r2SCAN ΔSCF gives an O atom (neighbours Ga at 1.92 Å (which has 4 O), In at 2.16 Å (5 O), In at 2.26 Å (5 O), In at 2.49 Å (5 O); 2.73 Å from the defect) at an O vacancy holding one H (charge +1; as H on metal; the missing O was bonded to 2 In, 1 Ga and 1 Zn; nearest metals Ga at 2.0 Å, In at 2.0 Å, In at 2.5 Å, Zn at 2.8 Å and Zn at 3.5 Å) in InGaZnO₄ (amorphous, low density, 4.75 g/cm³) (remark: not checked against measurements; a learned potential made the glass; without the cell's charged background, about 0.2 eV higher per unit of positive charge) a core-level O 1s binding-energy shift (relative to its element's mean in the defect-free film) of 0.73 eV.